With r2SCAN+rVV10, we obtain for an N atom (bonded to 2 H and C, and to Si of the surface) of intact adsorbed tBuNH2 on clean Si-Co-Si trilayer-terminated CoSi2(111) (at a coverage of 0.91/nm²) a shortest bond length N-H of 1.02 Å, a longest bond length N-H of 1.03 Å, a bond length N-C of 1.52 Å, a bond length N-Si (to the surface) of 1.97 Å and a height above the adsorbate-free surface's top heavy atom of 1.8 Å. With r2SCAN+rVV10, we obtain for a surface N atom (bonded to 2 H and Si, and to Al of the adsorbate; donating an H bond to N; 0.1 Å above the adsorbate-free surface's top heavy atom) beside intact adsorbed Al(NMe2)3 on β-Si3N4(0001) with 6.0 NH2 and 6.0 NH per nm² (coverage 0.67 per nm²) a shortest bond length N-H of 1.02 Å, a longest bond length N-H of 1.03 Å, a bond length N-Si of 1.80 Å, a bond length N-Al (to the adsorbate) of 2.00 Å and a hydrogen-bond length from H to its acceptor (donated to N) of 2.04 Å.